In1 S3 Si1 (space group P-31m)
functional: r2SCAN+rVV10
mass per unit volume: 3.63 g/cc
signed distance to the hull of all other phases (positive above): -1 meV atom⁻¹
E_coh per atom: 4.07 eV per atom

InAlSb2 (space group R3m)
functional: r2SCAN
mass per unit volume: 4.97 g/cc
signed distance to the hull of all other phases (positive above): 17 meV atom⁻¹
E_coh per atom: 3.01 eV per atom

Nb3 S4 (space group P63/m)
functional: r2SCAN
mass per unit volume: 4.95 g/cc
signed distance to the hull of all other phases (positive above): -21 meV atom⁻¹
E_coh per atom: 5.75 eV per atom
density of states at the Fermi energy: 0.48 per eV per atom

Au1 Na1 Pd2 Si2 (space group Imma)
functional: r2SCAN
mass per unit volume: 7.92 g/cc
signed distance to the hull of all other phases (positive above): 28 meV atom⁻¹
E_coh per atom: 4.15 eV per atom
density of states at the Fermi energy: 0.227 per eV per atom

Mg1 P2 Zn2 (space group P-3m1)
functional: r2SCAN+rVV10
mass per unit volume: 4.21 g/cc
signed distance to the hull of all other phases (positive above): -36 meV atom⁻¹
E_coh per atom: 2.94 eV per atom

C2 Cl5 Pu4 (space group Immm)
functional: r2SCAN
mass per unit volume: 7.91 g/cc
signed distance to the hull of all other phases (positive above): -25 meV atom⁻¹
E_coh per atom: 4.88 eV per atom
density of states at the Fermi energy: 0.47 per eV per atom

Hf4 N5 Zr1 (space group R3m)
functional: r2SCAN
mass per unit volume: 12.40 g/cc
signed distance to the hull of all other phases (positive above): 23 meV atom⁻¹
E_coh per atom: 7.42 eV per atom
density of states at the Fermi energy: 0.31 per eV per atom

Ac2 Mg1 O2 (space group I4/mmm)
functional: r2SCAN
mass per unit volume: 6.03 g/cc
signed distance to the hull of all other phases (positive above): 33 meV atom⁻¹
E_coh per atom: 5.30 eV per atom
density of states at the Fermi energy: 0.27 per eV per atom